DFT results

At the PBE0-D3(BJ)//ωB97X-D3(BJ) level, the gas-phase ion-pair formation e⁻ + Ti(NCO)(NMe2)3 → Ti(NCO)(NMe2)2⁻ + NMe2⁺ (rearranged) + e⁻ (remark: not checked against measurements) shows a 0 K thermochemical limit for the reaction of 8.48 eV.